Simulation summary

* zinc-blende Al₀.₆₇Sc₀.₃₃N co-doped with 8.33% Si on the cation sublattice and 8.33% C on the anion sublattice, unstressed, disorder represented by a single Al₂₈Sc₁₆Si₄C₄N₄₄ quasirandom cell: r²SCAN+rVV10 mean Bader charge of Al 2.47 e, mean Bader charge of Sc 1.86 e, mean Bader charge of Si 3.00 e, mean Bader charge of N -2.27 e, mean Bader charge of C -2.86 e